orthorhombic O₂Zr in Pca2₁, no. 29, Cu_Zr / r²SCAN / d_min(Cu–O), q = -1: 1.97 Å / distance of the Cu atom from the lattice site, charge -1: 0.30 Å / d_min(Cu–O), q = -3: 1.90 Å / distance of the Cu atom from the lattice site, charge -3: 0.97 Å
rutile O₂Ti in P4₂/mnm, no. 136, Cuᵢ / r²SCAN (remark: this charge state isn't settled) / d_min(Cu–O), q = +3: 1.86 Å